Simulation summary

## Mg3CdTe4 (space group P-43m), interstitial O, an ordered alloy
hybrid DFT (HSE06) results
distance from the O atom to its nearest neighbour, Te (charge +1): 1.96 Å
distance from the O atom to its nearest neighbour, Mg (charge 0): 1.94 Å